Simulation summary

Formula & Space group & Method & Result \\
\hline
vasilite (Pd$_{16}$S$_7$) & - & r²SCAN & superconducting energy gap 0.27 meV; spread in the pairing gap Δ 28 %; London penetration depth λ$_L$ 130 nm; coherence length 90 nm; renormalized Sommerfeld coefficient γ$_0$(1 + λ$_{ep}$) 57 mJ/(K² mol of formula units); N(E$_F$) for both spins 0.66 per eV per atom \\
SrAu2Al2 & P4/nmm & PBEsol with spin–orbit coupling & superconducting energy gap 0.096 meV; London penetration depth λ$_L$ 54 nm; coherence length 860 nm; renormalized Sommerfeld coefficient γ$_0$(1 + λ$_{ep}$) 8.2 mJ/(K² mol of formula units); N(E$_F$) for both spins 0.46 per eV per atom; plasma frequency 4.5 eV \\